Calculated properties

crystal	space group	case	functional	remark	result
tetragonal ordered Hf2.5Zr0.5SiO8	I-4m2, #119	-	r2SCAN	-	m_e* 2.37 m₀
orthorhombic ordered Hf0.5Zr0.5O2	Pban, #50	Y-on-Hf substitution (YHf), substituted fraction x = 1/4	LDA	doubtful: the moment doesn't fit the electron count, so bands are partly filled on this k-mesh	M_tot per cell 0.852 Bohr magnetons; largest atomic spin magnetic moment 0.066 Bohr magnetons